formula  symmetry  case  functional  remark  result
tetragonal intermetallic Zr₂Tl  I4/mmm, #139  -  rSCAN  -  near-Fermi-level density of states (DOS, window half-width ≈ 0.2 eV) 0.742 states/eV per atom; Fermi-surface average of v_F 3.602 10⁵ m/s
CaLaAgSe3  P21/m  -  rSCAN  doubtful: it includes the strain energy of another functional's geometry  formation energy from the elements -1.76 eV/atom
hexagonal SiSn  P6̄m2, #187  external pressure of 3 GPa  GFN1-xTB (tight binding)  -  wavenumber of the lowest-lying optical phonon at the Brillouin zone centre (negative if imaginary) 32.18 cm^-1
BaSrLa4Zn2O10  I422  -  r²SCAN+D3(BJ)-ATM  -  static dielectric constant κ 42.3